Computed values

YMg2Cu9 (P63/mmc) was studied in r2SCAN meta-GGA, where its CIE 1976 lightness equals 85, its CIELAB a* (+ red, − green) equals 6, its b* value equals 5 and its colour coordinate C* (CIELAB) equals 8. Within r2SCAN meta-GGA, ScHfPTe (R3m) is found to have a CIE 1976 lightness of 68, a CIELAB a* (+ red, − green) of 4, a b* value of 1 and a colour coordinate C* (CIELAB) of 4. NbWTe4 (Cm) was studied in r2SCAN+rVV10, where its CIE 1976 lightness equals 67, its CIELAB a* (+ red, − green) equals 1, its b* value equals -4 and its colour coordinate C* (CIELAB) equals 4. Within r2SCAN meta-GGA, Hf₂AuZn₁₆ (R3m) is found to have a CIE 1976 lightness of 79, a CIELAB a* (+ red, − green) of 1, a b* value of -1 and a colour coordinate C* (CIELAB) of 1. Within r2SCAN meta-GGA, τ-Ni₂₀Al₃B₆ is found to have a CIE 1976 lightness of 78, a CIELAB a* (+ red, − green) of 0.00, a b* value of 9 and a colour coordinate C* (CIELAB) of 9. Within r2SCAN meta-GGA, LaOs₄B₄ (P4₂/n) is found to have a CIE 1976 lightness of 75, a CIELAB a* (+ red, − green) of -1, a b* value of 1 and a colour coordinate C* (CIELAB) of 2. Within r2SCAN+rVV10, pyrite-type Ir₃Te₈ (R-3) is found to have a CIE 1976 lightness of 74, a CIELAB a* (+ red, − green) of 1, a b* value of -1 and a colour coordinate C* (CIELAB) of 2. Within r2SCAN meta-GGA, TaNb₄Ir₅ (P4/mmm) is found to have a CIE 1976 lightness of 79, a CIELAB a* (+ red, − green) of -3, a b* value of -4 and a colour coordinate C* (CIELAB) of 5. Y₂AgZn₃Ga₄ (P-4m2) was studied in r2SCAN meta-GGA, where its CIE 1976 lightness equals 80, its CIELAB a* (+ red, − green) equals 0.00, its b* value equals 2 and its colour coordinate C* (CIELAB) equals 2. Sr₃Ag₂Ge₄ (C2/m) was studied in r2SCAN meta-GGA, where its CIE 1976 lightness equals 70, its CIELAB a* (+ red, − green) equals 1, its b* value equals -3 and its colour coordinate C* (CIELAB) equals 3. LaRu (P63/mmc) was studied in r2SCAN meta-GGA, where its CIE 1976 lightness equals 82, its CIELAB a* (+ red, − green) equals -5, its b* value equals 4 and its colour coordinate C* (CIELAB) equals 6. Fe6GaSi (P4/mmm) was studied in r2SCAN meta-GGA, where its CIE 1976 lightness equals 84, its CIELAB a* (+ red, − green) equals -1, its b* value equals 9 and its colour coordinate C* (CIELAB) equals 9. Within r2SCAN meta-GGA, BaCuAl2 (R3m) is found to have a CIE 1976 lightness of 75, a CIELAB a* (+ red, − green) of -5, a b* value of 4 and a colour coordinate C* (CIELAB) of 7. Within r2SCAN+U, CaMn₄O₈ (R-3m) is found to have a CIE 1976 lightness of 49, a CIELAB a* (+ red, − green) of 2, a b* value of -12 and a colour coordinate C* (CIELAB) of 13. HfZrFeRu (F-43m) was studied in r2SCAN meta-GGA, where its CIE 1976 lightness equals 77, its CIELAB a* (+ red, − green) equals -2, its b* value equals 0.00 and its colour coordinate C* (CIELAB) equals 2. RuSi (C2/m) was studied in r2SCAN meta-GGA, where its CIE 1976 lightness equals 72, its CIELAB a* (+ red, − green) equals -2, its b* value equals -5 and its colour coordinate C* (CIELAB) equals 5. Within r2SCAN meta-GGA, V₂Rh₉Cu (P4/mmm) is found to have a CIE 1976 lightness of 90, a CIELAB a* (+ red, − green) of 0.00, a b* value of 1 and a colour coordinate C* (CIELAB) of 1. Within r2SCAN+rVV10, Y4InAsTe2 (P2/m) is found to have a CIE 1976 lightness of 64, a CIELAB a* (+ red, − green) of 1, a b* value of -1 and a colour coordinate C* (CIELAB) of 1. Within r2SCAN meta-GGA, FeRuPtAl (F-43m) is found to have a CIE 1976 lightness of 78, a CIELAB a* (+ red, − green) of 2, a b* value of -5 and a colour coordinate C* (CIELAB) of 5. Within r2SCAN meta-GGA, Y₂ZnGa (P4/mmm) is found to have a CIE 1976 lightness of 79, a CIELAB a* (+ red, − green) of 3, a b* value of 0.00 and a colour coordinate C* (CIELAB) of 3. Within r2SCAN meta-GGA, HfPd₅Au₆ (Immm) is found to have a CIE 1976 lightness of 79, a CIELAB a* (+ red, − green) of 4, a b* value of 1 and a colour coordinate C* (CIELAB) of 4. ScMgRu (Cmcm) was studied in r2SCAN meta-GGA, where its CIE 1976 lightness equals 76, its CIELAB a* (+ red, − green) equals 1, its b* value equals 0.00 and its colour coordinate C* (CIELAB) equals 1. Rh₂SbAs (Pmn2₁) was studied in r2SCAN meta-GGA, where its CIE 1976 lightness equals 77, its CIELAB a* (+ red, − green) equals 0.00, its b* value equals 5 and its colour coordinate C* (CIELAB) equals 5. Within r2SCAN meta-GGA, Sr₂Pd₃In₂ (C2/m) is found to have a CIE 1976 lightness of 77, a CIELAB a* (+ red, − green) of 4, a b* value of 2 and a colour coordinate C* (CIELAB) of 5.